Computed values

At the PET-MAD-S 1.6 (machine-learned potential) level, rock-salt TiC [Fm-3m] (+1% uniaxial strain along [111]) shows a strain-induced change in total energy of 1.264 meV/atom and a uniaxial normal stress (compression negative) of 4.072 GPa.
According to SOGGA, Al5Sb3O3 [Pmm2] has an average DOS within approximately ±0.4 eV of the Fermi level of 0.147 states/eV per atom.